Computed values

According to r²SCAN-L, the Pt-Ag compound Pt2Ag [P2/m, No. 10] has a D(E) averaged from about 0.4 eV below to about 0.4 eV above EF of 0.912 states/eV per atom.
At the r²SCAN+SOC level, Cu_i^× in ordered Cd0.375Hg0.5Zn0.125S [Pm, No. 6] (supercell size: 32 atoms, reference: pure elements) (remark: doubtful: it includes the strain energy of another functional's geometry) shows a formation energy of 1.5 eV.
According to HSE, V_Se^× (next to 3 W) in ordered W0.75Mo0.25Se1.5Te0.5 [Imm2, No. 44] (24-atom simulation cell) has a theoretical largest gap near EF of 0.892 eV and a theoretical energy separation between the highest filled and lowest empty states of 0.892 eV.
According to r²SCAN, SrSbO3 [C2/m, No. 12] has a volume per atom of 14 Å^3/atom.
At the r²SCAN level, the (100) surface of TaNb2C3 [P4/nmm] (9.4 Å film) shows a ⟨dNN⟩ of 2.163 angstrom, a film thickness (nucleus to nucleus) of 7.945 angstrom and a shortest nearest-neighbor distance of 2.088 angstrom.
According to GGA-PBEsol, the (001) surface of nickel diselenide [I41/amd, No. 141] (9.7 Å thin film) has a D(E) averaged from about 0.2 eV below to about 0.2 eV above EF of 0.534 states/eV per atom.
At the HLE17 level, V_F^× (5-fold site) in ordered Rb1.5Na0.5BeF4 [P-3m1, No. 164] (28-atom simulation cell) shows a cell spin magnetic moment of 1.029 μ_B and a largest atomic spin magnetic moment of 0.185 μ_B.
According to r²SCAN+SOC, the (100) surface of Zr-Au-Ag compound Zr2AuAg [I4/mmm, No. 139] (6.3 Å thin film) (remark: doubtful: it includes the strain energy of another functional's geometry) has a surface energy per unit area of 1.5 J m-2.